First-principles data

| Crystal | Symmetry | System | Functional | Remark | Result |
|---|---|---|---|---|---|
| uncovered (0001) face of cobalt | - | Cl atom (bonded to Mo, and to 2 Co of the surface; one of 2 alike) of intact adsorbed MoOCl4, θ = 1.19 nm⁻² | PBEsol ΔSCF on r²SCAN+rVV10 geometries | its lab check passed, but had no case like this; at best metastable, as a reacted form is lower | BE(Cl 2p3/2) relative to the Fermi edge with single-line experimental calibration 198.88 eV |
| [Pb(C3H4N2)2(H2O)2]2+ cation in aqueous media | - | distorted seesaw, singlet, ligand bound by 2 ring N, protonated at ring N ×2; ligand, in any protonation state: imidazole | B3LYP-D4/C-PCM with no outer waters | - | bond length r(O-H) at the H bearing the most positive charge 0.971 Å; ZPE correction 508.6 kJ mol⁻¹; coordination number of Pb 4 |
| Rh atom dissolved interstitially in amorphous As2Se3 | - | in the +3 charge state, mean over the most stable site of each cell | DFT-r2SCAN | this method missed its lab check; a learned potential made the glass; the guest binds to a flaw of the glass in some cells | distance between Rh and the closest atom 2.42 Å |
| amorphous In-Ga-Zn-O (In:Ga:Zn = 1:1:4) | - | Zn atom (bonded to 4 O; 3.68 Å from the defect) at an O vacancy holding two H (charge +2; as one H on metal and a hydroxyl; the missing O was bonded to 2 In and 2 Zn; nearest metals In at 1.9 Å, Zn at 2.1 Å, Zn at 2.2 Å, Ga at 3.1 Å and In at 3.2 Å) | DFT-r2SCAN | not checked against measurements; a learned potential made the glass; without the cell's charged background, about 0.2 eV higher per unit of positive charge; with the core hole its sign may differ | Zn 1s binding energy shift in the initial-state approximation, relative to the Zn mean in the pristine film 0.05 eV; initial-state Zn 1s core-level binding energy shift relative to the same atom in the defect-free structure 0.00 eV |
| Zr_Co in CoAl(110) (Al/Co-terminated, site depth 4.1 Å) | - | - | r²SCAN+rVV10 on rescaled rev-vdW-DF2 geometries | the same calculation in rev-vdW-DF2 missed its lab check on pure metals; the slab may have a lower magnetic state | substitution energy ΔE_sub (Zr source: solid Zr, Co sink: bulk ferromagnetic Co) 3.17 eV |
| a bilayer of ZrSSe (Se-Zr-S from the bottom) on ZrS2 in AbC CaB stacking | - | sites lettered from the bottom, anions in capitals, strained to a common lattice | rev-vdW-DF2 | not checked against measurements; sensitive to the choice of valence shells | E − E(AbC AbC) 82.62 meV per unit cell; distance from the top atomic plane of the lower layer to the bottom atomic plane of the upper layer 3.524 Å |
| amorphous In-Ga-Zn-O (In:Ga:Zn = 4:1:1) | - | O atom (bonded to 1 In, 1 Ga and 2 Zn; 3.69 Å from the defect) at interstitial H (charge -1; as H on metal; nearest metals Zn at 1.8 Å, In at 1.8 Å, Zn at 3.2 Å, Ga at 3.4 Å and Ga at 3.7 Å) | DFT-r2SCAN | not checked against measurements; a learned potential made the glass; usually not the lowest form at this charge; includes a lasting rearrangement of the glass; without the cell's charged background, about 0.2 eV higher per unit of positive charge; with the core hole its sign may differ | O 1s binding energy shift in the initial-state approximation, relative to the O mean in the pristine film 0.29 eV; initial-state O 1s core-level binding energy shift relative to the same atom in the defect-free structure 0.02 eV |
| V_O near the Al2SiO5/GaN(0001) interface | - | at 1.5 Å from interface 2 into amorphous Al2SiO5 (GaN (000-1), N face, against Al2SiO5), site bonded to 2 Al plus 1 Si | DFT-HSE06 | one site in one model; one charge is only metastable; the defect moves or rebonds away from this site; its rebonding leaves an atom further out short of a bond; a lower structure may be missing; this method missed its lab check | +2/0 trap level above the valence band edge of amorphous Al2SiO5 4.21 eV; thermodynamic transition level (+2/0), energy below the conduction band minimum of amorphous Al2SiO5 1.51 eV |
| amorphous oxide of In and Zn in the atomic ratio 5:1 | - | O atom (neighbours In at 2.01 Å (which has 5 O), In at 2.08 Å (5 O), In at 2.09 Å (6 O)), undefected host, quenched structure no. 1, broadening width 1 eV, energies corrected to reproduce the experimental peak in ZnO | r²SCAN with a full core hole | such values missed their lab check; a learned potential made the glass | O K-edge absorption threshold (taken at a cross-section of 0.25 Mb) 531.47 eV; E_centroid (O K-edge XAS, 528–548 eV) 538.30 eV; energy of the 1st of 4 peaks in the oxygen K-edge X-ray absorption spectrum 533.2 eV; O K-edge photoabsorption peak location (no. 2 of 4) 536.9 eV; O K-edge photoabsorption peak location (no. 3 of 4) 543.3 eV; photon energy of the 4th of 4 absorption maxima at the oxygen K edge 545.8 eV |
| wurtzite aluminum nitride | - | Re replacing Al, charge state +2, S = 1, approximately C_3v symmetry | r²SCAN on HSE06 geometries | - | integrated spin density summed over all Al sites 0.15 electrons; integrated spin density summed over all N sites 0.50 electrons; integrated spin density summed over all Re sites 1.35 electrons |
| InGaZnO4 in the amorphous phase | - | Ga atom (with a share of the trapped electrons; neighbours O at 1.88, 1.95 and 2.03 Å; nearest metal Zn at 2.51 Å; 1.62 Å from the defect) at an O vacancy with one H 2.1 Å away (charge -1; as H on metal; the missing O was bonded to 1 Ga and 2 Zn; the metals nearest to the vacant site are Zn at 1.4 Å, Ga at 1.6 Å, Zn at 2.8 Å, Zn at 3.4 Å and Zn at 3.6 Å) | HSE06 on r²SCAN geometries | such values missed their lab check; a learned potential made the glass; metals trap two of the electrons, and in HSE06 such forms are almost never as stable as charge +1 | gallium-71 quadrupolar coupling C_Q -33.7 MHz; EFG asymmetry parameter η 0.43 |
| (100) germanium substrate, originally bare with buckled dimers in a p(2×2) pattern, that has taken up 6.3 × 10¹⁴ Cl atoms cm⁻² | - | recoil ejection of GeCl from the surface, 1.28 nm² cell, 0 K, initial velocity along the outward normal given to the whole GeCl unit, which is anchored by 3 Ge-Ge bonds and whose Ge sits 2.03 Å below the top atom | RPBE on r²SCAN geometries | the same calculation in r2SCAN missed its lab check on differences between elements' cohesive energies | ΔE for removal of neutral GeCl to infinity (all atoms frozen) 3.73 eV |
| amorphous In-Ga-Zn-O (In:Ga:Zn = 3:1:1) | - | O atom (bonded to 3 In and 1 Ga at 1.84 to 2.49 Å), quenched sample no. 5, free of defects | r²SCAN with semicore states | such values missed their lab check; a learned potential made the glass; the sign means little, as η is near 1 | ¹⁷O C_Q 3.61 MHz |
| gaseous BeMe | - | name: methylberyllium | binary-encounter-Bethe (BEB) theory on G0W0 levels//ωB97X-D3(BJ) | not checked against measurements | electron-impact ionization rate constant (Maxwellian EEDF, Te = 2 eV) 4e-16 m³/s; electron-impact ionization rate constant (Maxwellian EEDF, Te = 3 eV) 2.3e-15 m³/s; electron-impact ionization rate constant (Maxwellian EEDF, Te = 5 eV) 1.2e-14 m³/s; electron-impact ionization rate constant (Maxwellian EEDF, Te = 10 eV) 4.9e-14 m³/s |
| monoclinic arsenic telluride | - | Gd replacing As, Wyckoff letter i, multiplicity 4, bonded to 3 Te, mean bond length 2.67 Å | r²SCAN+rVV10 with HSE06 band edges | a lower state may be missing; this method missed its lab check | only thermodynamically stable charge state 0.00 e |
| N vacancy decorated with 2 H atoms in the interfacial region of Al2O3 on GaN(0001) | - | depth 1.5 Å in the GaN, Ga-polar (0001) face against Al2O3, interface 1 | HISS | one site in one model; the defect moves or rebonds away from this site; includes a wider rearrangement of the stack; the passivant doesn't stay bonded at the defect; its depth differs with its charge; not checked against measurements | ΔE(passivation) with H2 molecules as the source or sink of atoms, for εF at midgap in GaN (negative values exothermic) 0.88 eV |
| amorphous oxide of In and Zn in the atomic ratio 1:1 | - | In atom (neighbours O at 2.07, 2.15, 2.22 and 2.23 Å; nearest metal Zn at 3.12 Å; 2.8 Å from the defect) with the most spin in its sphere at an O vacancy holding one H (charge 0; as H on metal; the missing O was bonded to 3 In; nearest metals In at 2.0 Å, In at 2.3 Å, Zn at 2.8 Å, In at 2.8 Å and Zn at 3.2 Å) | DFT-r2SCAN | not checked against measurements; a learned potential made the glass; it may ionize in a larger cell; this method's Ga and In couplings were 30 to 70% too small in two measured radicals; the isotropic part lacks core polarization; this form is never the stable one in HSE06 | isotropic hyperfine parameter a for In-115 2890 MHz; ¹¹⁵In hyperfine coupling tensor principal component (smallest in magnitude) 2829 MHz; principal value of A(¹¹⁵In) with the second-largest magnitude 2836 MHz; ¹¹⁵In hyperfine coupling tensor principal component (largest in magnitude) 3007 MHz |
| 4L GaS (AbbA BccB CaaC AccA stacking) | - | site order: bottom to top, uppercase = anion | rev-vdW-DF2 with spin-orbit coupling | not checked against measurements | share of the CBM partial charge density in layer 1 from the bottom 22 %; share of the CBM partial charge density in layer 2 from the bottom 32 %; share of the CBM partial charge density in layer 3 from the bottom 29 %; share of the CBM partial charge density in layer 4 from the bottom 17 % |
| gas-phase Nb(CH3)F4 + Al(CH3)3 ligand-exchange product complex before dissociation into Nb(CH3)2F3 and Al(CH3)2F | - | total electron spin 0 | ωB97M-V//ωB97X-D3(BJ) | not checked against measurements | H_rel (298 K, separated reactants as zero) -139.7 kJ mol⁻¹ |
| Ru(0001), with a quarter layer of O in hcp hollows (2×2) | - | C atom (in C6H8Ru; bonded to H, 2 C and Ru; one of 4 alike) of reacted (benzene)(1,3-cyclohexadiene)ruthenium (split into C6H8Ru (on O and Ru) and C6H6 (with no bond to the surface)), coverage 0.99 per nm² | RPBE ΔSCF on r²SCAN+rVV10 geometries | not checked against measurements; other products may be lower | core-level C 1s binding-energy shift (relative to C bonded to H, 2 C and Ru in gaseous Ru(C6H6)(chd), a mean over 4 such atoms, after adding the adsorbate-free surface's work function) -0.35 eV |
| SiH3CH3* → CH3* + SiH3* on Co-precovered, Si-terminated CoSi2(111) (5.4 Co/nm²) | - | supercell area of 1.12 nm² | RPBE//rev-vdW-DF2 | not checked against measurements; an adsorbed state may be short-lived; it may split as it lands; the program warned about an electronic state | ΔE of reaction with adsorbates at infinite separation -0.38 eV |
| monoclinic HfO2 | P21/c | In on Hf's site next to Ti on Hf's site, charge 0, spin 1/2, about C1 symmetry, nucleus: O with 3 Hf at 2.14 to 2.22 Å and 1 Ti at 2.27 Å, 2.85 Å from the atom with the most spin | DFT-HSE06 | a lower, rearranged state exists | isotropic hyperfine interaction with the oxygen-17 nucleus -4.14 MHz; anisotropic part b of the ¹⁷O hyperfine interaction (A∥ = a_iso + 2b) -3.25 MHz; nuclear quadrupole coupling constant of ¹⁷O -1.53 MHz; EFG asymmetry parameter η 0.61; Voronoi atomic spin population ρ 0.017 electrons; Ns↑ − Ns↓ in the atom's PAW sphere 0.001 electrons |
| outward F diffusion at PtSi(011) (Si-terminated) | - | axes b < a < c, outward move of the weakest-bound F from an adlayer of 5.1 atoms/nm² (4 per cell), from its most stable site no more than 2.37 Å below the surface to the most stable surface site, other F atoms left on the surface | r²SCAN+rVV10 on rescaled rev-vdW-DF2 geometries | not checked against measurements; the saddle leads to a state with a displaced host atom | effective barrier for the overall process, ZPE not included 1.77 eV |
| reaction Sc(N(CH3)2)3* → Sc(CH3NCH2)(N(CH3)2)2* + H* on Al/Sc-terminated Al3Sc(111) precovered with 6.9 CH3 per nm² | - | supercell area of 2.03 nm² | harmonic transition-state theory on RPBE//rev-vdW-DF2 | may be too fast, as any rise to the separated fragments isn't counted | common logarithm of the reaction probability per surface collision from the gas phase at 300 °C, layer blocking not included -19.8 |